Simulation summary

| Compound | Symmetry | Case | Functional | Remark | Result |
|---|---|---|---|---|---|
| CaTiO3 | Pm-3m | on the lattice of SrTiO3 | PBEsol | without LO-TO splitting | highest optical phonon frequency at Γ 538 cm-1 |
| LaScO$_3$ | C2/c, monoclinic | - | PBEsol | doubtful | CBM effective mass 1.22 m₀ |